First-principles data

trigonal As1 Br1 V1 (space group P3m1)
functional: DFT (LDA)
electronic DOS in a window of about ±0.2 eV centered on the Fermi energy: 0.790 states/eV per atom
average electron speed at the Fermi level: 2.181 10⁵ m/s
electron spin polarization in an energy window around E_F: 23.13 %
largest atomic spin magnetic moment: 0.750 Bohr magnetons

Al (space group Fm-3m), (001) surface, 8.0 Å film
functional: DFT (PBEsol)
remark: doubtful
electronic DOS in a window of about ±0.2 eV centered on the Fermi energy: 0.474 states/eV per atom

orthorhombic ordered Hf0.5Ti1.5N (space group Amm2)
functional: DFT (PBE)
electronic DOS in a window of about ±0.2 eV centered on the Fermi energy: 0.474 states/eV per atom

monoclinic Ir1 Te2(010) slab (space group C2/m), 6.0 Å film
functional: DFT (PBE)
electronic DOS in a window of about ±0.2 eV centered on the Fermi energy: 0.579 states/eV per atom

zinc blende GaBi(110) slab, 13.4 Å film
functional: DFT (LDA)
remark: doubtful
electronic DOS in a window of about ±0.2 eV centered on the Fermi energy: 0.048 states/eV per atom

BaTaS3 (space group P63/mmc), (10-10) surface, 11.8 Å film
functional: DFT (PBE)
remark: doubtful
electronic DOS in a window of about ±0.2 eV centered on the Fermi energy: 0.273 states/eV per atom

trigonal Mo1 N1 Ti1(11-20) slab (space group P3m1), 6.0 Å film
functional: DFT (r2SCAN)
electronic DOS in a window of about ±0.2 eV centered on the Fermi energy: 0.542 states/eV per atom

tetragonal In(001) slab (space group I4/mmm), 10.8 Å film
functional: DFT (PBEsol)
remark: doubtful
electronic DOS in a window of about ±0.2 eV centered on the Fermi energy: 0.615 states/eV per atom

tetragonal Al1 Ge1 La1(110) slab (space group I4_1md), 6.2 Å film
functional: DFT (PBE)
electronic DOS in a window of about ±0.2 eV centered on the Fermi energy: 0.428 states/eV per atom

hexagonal Pb1 Si1 (space group P6_3mc)
functional: DFT (PBE)
remark: doubtful
electronic DOS in a window of about ±0.2 eV centered on the Fermi energy: 0.079 states/eV per atom

orthorhombic Ge2 Mo1 Si4 W2(010) slab (space group Imm2), 19.6 Å film
functional: WC
electronic DOS in a window of about ±0.2 eV centered on the Fermi energy: 0.398 states/eV per atom

tetragonal Ge1 Ni1 Pt1 Si1(110) slab (space group P4mm), 9.5 Å film
functional: DFT (PBEsol)
electronic DOS in a window of about ±0.2 eV centered on the Fermi energy: 0.244 states/eV per atom

orthorhombic ordered Al0.5In1.5SbBi (space group Fmm2), isolated sheet, 1 layer
functional: PBE+D3(BJ)
electronic DOS in a window of about ±0.2 eV centered on the Fermi energy: 0.368 states/eV per atom

hexagonal close-packed Ru
functional: DFT (PBE)
electronic DOS in a window of about ±0.2 eV centered on the Fermi energy: 0.843 states/eV per atom
average electron speed at the Fermi level: 6.281 10⁵ m/s

hexagonal Hf1 Re2(10-10) slab (space group P6_3/mmc), 9.0 Å film
functional: DFT (PBEsol)
electronic DOS in a window of about ±0.2 eV centered on the Fermi energy: 0.977 states/eV per atom

rhombohedral Bi3 Se4 (space group R-3m)
functional: DFT (LDA)
electronic DOS in a window of about ±0.2 eV centered on the Fermi energy: 0.396 states/eV per atom

W (space group Im-3m), (111) surface, 5.5 Å film
functional: DFT (PBE)
electronic DOS in a window of about ±0.2 eV centered on the Fermi energy: 0.850 states/eV per atom

SrPb (space group Cmcm), (010) surface, 18.6 Å film
functional: DFT (r2SCAN)
electronic DOS in a window of about ±0.2 eV centered on the Fermi energy: 0.381 states/eV per atom

monoclinic ordered Ga0.5Al0.5(100) slab (space group C2/m), 4.7 Å film
functional: DFT (LDA)
remark: doubtful
electronic DOS in a window of about ±0.2 eV centered on the Fermi energy: 0.478 states/eV per atom

tetragonal Al3 Ru2(001) slab (space group I4/mmm), 7.1 Å film
functional: DFT (PBEsol)
remark: doubtful
electronic DOS in a window of about ±0.2 eV centered on the Fermi energy: 0.218 states/eV per atom

hexagonal Ge1 Ru1 Sc1(10-10) slab (space group P-62m), 17.8 Å film
functional: DFT (LDA)
electronic DOS in a window of about ±0.2 eV centered on the Fermi energy: 0.504 states/eV per atom

cubic Au1 Pd1(110) slab (space group Pm-3m), 9.1 Å film
functional: rev-vdW-DF2
remark: doubtful
electronic DOS in a window of about ±0.2 eV centered on the Fermi energy: 0.805 states/eV per atom

orthorhombic Nb1 O4 W1 (space group Cmmm)
functional: optB88-vdW
electronic DOS in a window of about ±0.2 eV centered on the Fermi energy: 0.477 states/eV per atom

monoclinic Mo3 Nb2(100) slab (space group C2/m), 13.1 Å film
functional: DFT (PBEsol)
electronic DOS in a window of about ±0.2 eV centered on the Fermi energy: 0.744 states/eV per atom